crystal, space group, system, method, remark, bulk elastic modulus [GPa], measured
Heusler VMn2Al, -, -, MACE-MPA-0 (machine-learned potential), -, 178, -
cubic perovskite YAlO3, -, -, DFT (PBEsol), -, 215, "YAlO3 (GdFeO3-type perovskite, Pnma): bulk modulus = 192 GPa (isothermal, from high-pressure compression)"
Mo2WN3, P-6m2, -, PET-OMat-S (machine-learned potential), -, 350, -
ordered Sn0.5Si0.5, Pmma, -, DFT (PBE), -, 54, -
TaMo3As4, P-6m2, -, PET-MAD-S 1.6 (machine-learned potential), -, 171, -
HfC, Fm-3m, on the lattice of NbC, DFT (PBEsol), -, 372, unstrained HfC (Fm-3m): bulk modulus = 241 GPa (298 K)
GdPt5, P6/mmm, -, PET-OMat-S (machine-learned potential), -, 180, -
In4Te2SeS, P3m1, -, MACE-MPA-0+D3(BJ) (machine-learned potential), -, 23, -
HfPt3Se8, C2/m, -, r2SCAN+rVV10, -, 36, -
AuAgPb2, Fm-3m, -, DFT (PBE), -, 58, -
MnFePtCo, Pmmm, -, SevenNet-l3i5 (machine-learned potential), -, 193, -
CsBa2AsBr2, P-6m2, -, r2SCAN meta-GGA, -, 22, -
Nb3Al5, Pmmm, -, PET-OMAD-S (machine-learned potential), -, 129, -
YSc2N3, Cmcm, -, MACE-MPA-0 (machine-learned potential), -, 187, -
WZ AlAs, -, -, DFT-LDA, -, 76, "AlAs (zincblende, F-43m): bulk modulus = 74 GPa"
B4NP2As, Amm2, -, GFN1-xTB (tight binding), doubtful: the cell is unstable against strain in DFT, 193, -
NbMoN2, Pmm2, -, DFT (PBEsol), -, 358, -
GdScIr4, F-43m, -, PET-OMat-S (machine-learned potential), -, 200, -
ThCo2, Fd-3m, -, r2SCAN meta-GGA, -, 155, -
MgCdZn2O4, P3m1, -, SevenNet-l3i5 (machine-learned potential), -, 114, -
NbTiWSi6, P2, -, PET-OMAD-S (machine-learned potential), -, 170, -
MgZnO2, Pmn21, -, MACE-MPA-0+D3(BJ) (machine-learned potential), -, 134, -
InGa2SbAs2, P3m1, -, PET-OMAD-S (machine-learned potential), -, 54, -
ScBiIn2O6, P-3m1, -, MACE-MPA-0 (machine-learned potential), -, 139, -